Calculated properties

Q: What does PBE give for Ca2SbPO6 (Fm-3m, cubic)?
A: The atomic volume is 12 Å3/atom.

Task: estimate the optB88-vdW result for WMoSe2Te2 (P3m1, trigonal).
Answer: atomic volume 24 Å3/atom

Task: estimate the PBE result for AlGaP2 (P3m1, trigonal) (-1% biaxial strain in the (0001) plane).
Answer: atomic volume 21 Å3/atom

Task: estimate the PBEsol result for Si3Ge5 (P3m1, trigonal).
Answer: atomic volume 22 Å3/atom

Task: estimate the PBEsol result for MnFeCo6 (P4/mmm, tetragonal) (-1.6% biaxial strain in the (110) plane) (remark: doubtful).
Answer: atomic volume 10 Å3/atom

Task: estimate the PBEsol result for Ag6InSn (P4/mmm, tetragonal) (-1% uniaxial strain along [001]).
Answer: atomic volume 18 Å3/atom

Q: What does vdW-DF2 give for BeTe3 (P-42_1m, tetragonal)?
A: The atomic volume is 35 Å3/atom.

Task: estimate the r²SCAN result for SnSi7 (P3m1, trigonal) (+3.6% uniaxial strain along [0001]).
Answer: atomic volume 22 Å3/atom